Computed values

Crystal  Theory  Remark  Valence band offset (film relative to the substrate) [eV]  Conduction band offset (film relative to the substrate) [eV]
Pmn21 Cu2HgSiSe4(010) on P-3m1 SrMg2As2(0001), fit 2  r2SCAN+rVV10 with HSE06 band edges  -  -0.805  -1.62
orthorhombic SrZrO3 (001)/cubic TiCoSb (110)  r2SCAN+rVV10 with HSE06 band edges  -  -3.52  0.388
orthorhombic Ca2SiO4 (110)/tetragonal CaMoO4 (101)  r2SCAN+rVV10 with HSE06 band edges  -  1.71  2.82
orthorhombic AgCu2PS4 (010)/orthorhombic Ca2Si (001)  r2SCAN+rVV10 with HSE06 band edges  -  -1.07  0.743
monoclinic As2Te3 (201)/stannite Cu2CdSnTe4 (001)  r2SCAN+rVV10 with HSE06 band edges  -  -0.390  -0.237
R-3m SnSb2Te4(0001) on P-3m1 Ag2BaS2(0001)  r2SCAN+rVV10 with HSE06 band edges  -  0.337  -1.43
cubic CeO2 (110)/orthorhombic CaTiO3 (100), fit 2  r2SCAN+rVV10 with HSE06 band edges  -  0.130  -0.319
tetragonal Cu2HgSiTe4 (110)/zircon-type CaCrO4 (101)  r2SCAN+rVV10 with HSE06 band edges  -  2.99  0.127
cubic SiGe (110)/cubic AgCl (110)  r2SCAN+rVV10 with HSE06 band edges  -  2.07  0.717
P-4m2 Ga2AsP(100) [zincblende (110)] on Fm-3m CdO(100)  r2SCAN+rVV10 with HSE06 band edges  -  1.59  2.47
cubic MgAl2O4 (111)/palmierite-type Sr3V2O8 (0001)  r2SCAN+rVV10 with HSE06 band edges  -  1.12  3.16
hexagonal WS2 (0001)/wurtz-stannite Cu2HgSiSe4 (110)  r2SCAN+rVV10 with HSE06 band edges  -  0.00224  0.466
Fm-3m LiBr(100) on P63mc GaN(11-20)  r2SCAN+rVV10 with HSE06 band edges  -  -1.31  1.62
hexagonal BN (0001)/tetragonal HgCdTe2 (001) [zincblende (100)]  r2SCAN+rVV10 with HSE06 band edges  -  -2.10  2.98
rhombohedral BaGeF6 (11-20)/tetragonal BaO2 (110)  r2SCAN+rVV10 with HSE06 band edges  -  -4.82  -0.119
orthorhombic La3TaO7 (110)/tetragonal BaS3 (101)  r2SCAN+rVV10 with HSE06 band edges  -  -1.40  1.08
hexagonal GaN (10-10)/monoclinic ZnSiO3 (100)  r2SCAN+rVV10 with HSE06 band edges  -  1.64  -0.707
Pna21 BeSiN2(010) on R-3c Al2O3(01-12)  r2SCAN+rVV10 with HSE06 band edges  -  1.63  -0.0610
tetragonal MnF2 (110)/orthorhombic KAs (001)  r2SCAN+rVV10 with HSE06 band edges  -  -3.05  0.422
C2/c PrNbO4(110) on Pna21 ZnSiN2(100)  r2SCAN+rVV10 with HSE06 band edges  4f levels left out  -0.338  0.0213
trigonal MgI2 (0001)/monoclinic ZrS3 (001)  r2SCAN+rVV10 with HSE06 band edges  -  -0.0830  2.09
rhombohedral GeSb2Te4 (0001)/palmierite-type Sr3V2O8 (0001)  r2SCAN+rVV10 with HSE06 band edges  -  1.34  -3.66
R-3 Ba2BiSbO6(10-11) on P63mc AlN(10-10)  r2SCAN+rVV10 with HSE06 band edges  -  0.761  -2.18
rhombohedral CaPtF6 (11-20)/cubic Si (100)  r2SCAN+rVV10 with HSE06 band edges  -  -2.50  1.03
cubic Sc2O3 (100)/cubic CsF (100)  r2SCAN+rVV10 with HSE06 band edges  -  2.46  0.799
Fm-3m BaS(100) on P-4m2 AlInP2(001) [zincblende (100)]  r2SCAN+rVV10 with HSE06 band edges  -  -0.960  -0.0814
rhombohedral CaMgC2O6 (10-14)/γ-AgI (111)A, fit 2  r2SCAN+rVV10 with HSE06 band edges  -  -2.29  2.63
tetragonal ScVO4 (101)/cubic AlAs (110)  r2SCAN+rVV10 with HSE06 band edges  -  -3.31  -1.15
P-6m2 InSe(0001) on P-3m1 CaZn2P2(0001)  r2SCAN+rVV10 with HSE06 band edges  -  -1.33  -1.72
zinc-blende ZnTe (110)/tetragonal MgH2 (110)  r2SCAN+rVV10 with HSE06 band edges  -  2.49  -0.351
rhombohedral RbSmSe2 (10-11)/hexagonal ZnO (10-10)  r2SCAN+rVV10 with HSE06 band edges  4f levels left out  1.20  1.19
P3121 BaZnO2(0001) on Pmn21 Cu3AsS4(110)  r2SCAN+rVV10 with HSE06 band edges  -  -0.821  2.19